With ωB97X-D3(BJ), we obtain for gaseous SnH2(C2H4)⁻ (doublet, in loosely held pieces, anion of: (ethylene)dihydridotin) a d_min(Sn–H) of 1.798 Å and a d_min(Sn–C) of 4.441 Å. With ωB97X-D3(BJ), we obtain for gaseous SnH2(NCMe)⁻ (doublet, in loosely held pieces, anion of: (acetonitrile)dihydridotin) a d_min(Sn–H) of 1.803 Å and a distance between Sn and N of 6.499 Å.